crystal  system  functional  remark  log10 of the site-normalised net rate (s⁻¹) at 150 °C, parallel reactions not considered  log10 of the site-normalised net rate (s⁻¹) at 250 °C, parallel reactions not considered  log10 of the site-normalised net rate (s⁻¹) at 350 °C, parallel reactions not considered
bare W(110)  reaction HfCl4 → HfCl3* + Cl* at a full inhibitor layer of pinacolborane (bound by HBpin → BC6H12O2* + ½ H2; 2.7 per nm²), 1.48 nm² cell, gas at 10 Pa  transition-state theory on r2SCAN+rVV10  not checked against measurements; from a constrained structure, not a true saddle; the inhibitors move aside, over an unknown barrier; the product can fall back, so it assumes a further step that takes 1 s; the top may be a constrained point on the way into the layer; with estimated vibrations  -8.0  -9.2  -9.9